When the Nb2C (100) surface (Pnma) (21.7 Å film) is calculated with DFT (PBEsol), the work function is 3.35 eV. When WMo3Se8 (P-6m2) is calculated with HSE06@PBE, the theoretical widest gap near the Fermi level is 1.215 eV and the theoretical gap between filled and empty levels is 1.215 eV. We ran DFT (PBE) on TiTaO4 (P21/c) and found that its energy of formation is -2.85 eV per atom. When pyrite-type SiP2 (Pa-3) is calculated with DFT-LDA, the density of states within about 0.4 eV of the Fermi level is 0.138 states/eV per atom. When the beta-NaFeO2-type LiInSe2 (010) surface (4.2 Å film) is calculated with DFT (PBEsol), the electron affinity is 3.91 eV. We ran DFT (PBE) on NiCuAl2 (P4/mmm) (remark: without LO-TO splitting) and found that its top optical phonon is 341 cm⁻¹. We ran DFT (PBE) on RhCoCuNi (Pmm2) and found that its net moment is 0.83 μB per atom. When the B11 ZrAg (001) surface (P4/nmm) (6.5 Å film) is calculated with r2SCAN+rVV10, the density of states within about 0.2 eV of the Fermi level is 1.970 states/eV per atom. We ran DFT (PBEsol) on the LiCrRu2 (110) surface (Fm-3m) (10.3 Å film) (remark: doubtful) and found that its density of states within about 0.2 eV of the Fermi level is 0.956 states/eV per atom. When the point defect Hf_Nb in TaNbAsP (Imm2) (1 in 9) is calculated with DFT (PBEsol), the density of states within about 0.4 eV of the Fermi level is 0.249 states/eV per atom. When the HfSnS4 (110) surface (Imma) (5.2 Å film) is calculated with DFT (PBE), the ionization potential is 6.02 eV. When Nb2AlN3 (C2/m) is calculated with DFT (PBEsol), the density of states within about 0.4 eV of the Fermi level is 0.322 states/eV per atom. When the point defect Ge_Si^0 (site 3 of 4) in Si4CGe3 (R3m) (32-atom cell) is calculated with DFT (PBEsol), the density of states within about 0.4 eV of the Fermi level is 0.115 states/eV per atom. When Y2Al3As2 (C2/m) is calculated with DFT (PBEsol), the shortest distance between two atoms is 2.631 Å. We ran DFT-LDA on a sheet of SnGeSe2 (Pmc21) (1 layer) (remark: doubtful) and found that its electron affinity is 4.03 eV. When the (110) surface of L10 NiPt (P4/mmm) (5.7 Å film) is calculated with DFT (PBEsol), the surface energy is 2.48 J/m². When a neutral O vacancy in NaGaO2 (R-3m) (28-atom cell) is calculated with DFT (PBEsol), the mean outward shift of the defect site's first shell of neighbours is -0.035 Å and the largest shift of a host atom is 0.038 Å. We ran DFT (PBE) on the YOCl (101) surface (P4/nmm) (9.9 Å film) and found that its theoretical smallest direct gap is 4.505 eV. When a sheet of CdI2-type HfSe2 (4 layers) is calculated with DFT (PBE), the ionization potential is 5.71 eV. When a sheet of Si2Ge2H is calculated with DFT (PBE), the electron affinity is 3.89 eV. When the GaCl2 (001) surface (Pnna) (14.2 Å film) is calculated with DFT (r2SCAN), the electron affinity is 3.06 eV. When the point defect Ta_W in WMoO6 (P4mm) (under -1.5% of biaxial strain in the (001) plane, 1 in 4) is calculated with DFT (PBE) (remark: doubtful), the substitution energy is -0.49 eV. When a (100) slab of cassiterite (SnO2) (12.1 Å film) is calculated with DFT (r2SCAN), the surface energy is 1.46 J/m². When B2AsSb (R3m) is calculated with DFT (r2SCAN), the theoretical widest gap near the Fermi level is 0.954 eV and the theoretical gap between filled and empty levels is 0.954 eV.